First-principles data

When Cr4 Fe5 Ge4 La1 (I4/mcm) is calculated with DFT-PBE, the theoretical gap between filled and empty bands at the mesh's k-points, which can be wider than the band gap (0 if under 0.1 eV) is 0.00 eV.